Computed values

Q: What does r2SCAN+rVV10 give for C12H20CuN12Na2O18 (space group P-1)?
A: The mean Bader charge (Na) is 0.91 e, the mean Bader charge (Cu) is 1.19 e, the mean Bader charge (C) is 1.99 e, the mean Bader charge (O) is -1.26 e, the mean Bader charge (N) is -1.34 e and the mean Bader charge (H) is 0.59 e.

Q: What does r2SCAN give for Y12ScC7 (space group R-3)?
A: The field gradient Vzz (Sc) is -0.21 ×10²¹ V/m², the field gradient's asymmetry (Sc) is 0.00, the quadrupole coupling size (Sc) is 1.10 MHz and the highest NQR line (Sc) is 0.236 MHz.